When Si-site Co in 4H-SiC (2b site, CN = 4 (C), d_avg = 1.89 Å) is calculated with r2SCAN (remark: this charge state isn't settled), the distance from the Co atom to its nearest neighbour, C (charge -1) is 1.95 Å and the displacement of the Co atom from the lattice site (charge -1) is 0.01 Å.